## K3NbSe4 (space group Pnma)
r2SCAN+rVV10 results
volume: 31.9 Å³ per atom

## SrPo6Te2 (space group P4/nmm)
DFT (r2SCAN) results
width of the clear window above the lowest plasmon: 0.00 eV
width of the hyperbolic range of photon energy: 0.81 eV
chroma C*: 4
lightness L*: 97
redness a*: -1
yellowness b*: 4

## Heusler ScCu2In
DFT (r2SCAN) results
density: 7.40 g/cm³
energy above competing phases: 9 meV/atom
cohesive energy: 3.91 eV/atom
states at Fermi level: 0.36 per eV per atom

## K2Zr(BO3)2 (space group R-3m)
hybrid DFT (HSE06) results
computed band gap: 5.30 eV

## BaIr2 (space group P6/mmm)
r2SCAN+rVV10 results
formation energy: -0.10 eV per atom

## orthorhombic KSCN
DFT (r2SCAN) results
density: 1.92 g/cm³
energy above competing phases: 34 meV/atom
cohesive energy: 4.58 eV/atom
lab value: density 1.89 g/cm³ (orthorhombic)

## LiCoSi2 (space group Cmcm)
DFT-PBE results
formation energy: -0.37 eV per atom

## K2In2SnO6 (space group C2/m)
perturbation theory (r2SCAN) results
electronic permittivity, as AMSET was given it: 3.3

## Cu2Bi2Te (space group P-3m1)
DFT (r2SCAN) results
volume: 27.7 Å³ per atom

## Ra2SrCl6 (space group Immm)
r2SCAN+rVV10 results
computed band gap: 5.64 eV

## SrRe2P2 (space group I4/mmm)
DFT (r2SCAN) results
width of the hyperbolic range of photon energy: 0.37 eV
chroma C*: 23
lightness L*: 77
redness a*: 0.00
yellowness b*: 23
least plasma energy over polarisations: 2.24 eV

## Sc(SCN)2Cl (space group C2/m)
r2SCAN+D4 results
static dielectric constant: 8.7

## YBr4O(ClO2) (space group Pc)
DFT (r2SCAN) results
volume: 24.2 Å³ per atom

## Zr2NbC3 (space group P-3m1)
PBEsol, quasi-harmonic to first order results
mean linear thermal expansion at 300 K by PBEsol: 5.7 10⁻⁶/K
mean linear thermal expansion from 300 to 1000 K by PBEsol: 6.8 10⁻⁶/K
mean Grüneisen parameter at 300 K by PBEsol: 1.72
thermal pressure coefficient at 300 K by PBEsol: 4.44 MPa/K

## Bi2S3 (space group P-3m1)
r2SCAN+rVV10 results
lowest optical vibration at Γ: 42 cm⁻¹
highest vibration at Γ, with the longitudinal shift: 271 cm⁻¹
mean frequency of the polar vibrations: 109 cm⁻¹

## ScCuCd (space group P-62m), (0001) surface
DFT-PBEsol results
surface energy: 1.38 J/m²